Computed values

RuCuZn2 in P4/mmm, neutral Cu vacancy, 32-atom cell, from the pure elements
functional: rMS-RPBEl
remark: doubtful: it includes the strain energy of another functional's geometry
defect formation enthalpy ΔHf: 0.98 eV

ScRuIn, (10-10) surface slab, film thickness ~11 Å, plane indexed on the ordered lattice, Ge replacing the outermost In atoms
functional: GGA-PBEsol
avg. NN distance rNN: 2.593 Å
vertical height h between the lowest and highest atoms: 9.021 Å
substituent–host NN distance in the slab: 2.417 Å

CaRuB in P4/nmm
functional: PET-MAD-S 1.6 (machine-learned potential)
C44: 22.99 GPa
Poisson's ratio from the Hill-averaged bulk and shear moduli: 0.182

HfNbMo2N4 in P3m1, V_Nb^{0}, 32-atom supercell, referenced to the pure elements
functional: HSE
remark: doubtful: it includes the strain energy of another functional's geometry
defect formation enthalpy ΔHf: 1.87 eV